- B2 AuZn (Pm$\bar{3}$m): DFT-PBE density of states N(E) averaged over approximately E$_F$ ± 0.2 eV 0.224 states/eV per atom
- NbMoS$_2$Se$_2$ (P$\bar{6}$m2), under biaxial strain of -3% in the (0001) plane: MS2 density of states N(E) averaged over approximately E$_F$ ± 0.2 eV 0.490 states/eV per atom
- YAl2 (Fd-3m), on the lattice of CaAl2: DFT-PBE density of states N(E) averaged over approximately E$_F$ ± 0.2 eV 0.588 states/eV per atom
- LiIrF6 (R-3): RPBE density of states N(E) averaged over approximately E$_F$ ± 0.2 eV 0.829 states/eV per atom, degree of spin polarisation around E$_F$ -100 %, maximum site-projected spin moment 0.895 μB